DFT results

LaMg5Zn2 [Immm, #71] was studied in DFT-r2SCAN, where its magnitude of the Zn quadrupole coupling constant equals 5.51 MHz and its frequency of the uppermost Zn NQR line equals 1.61 MHz.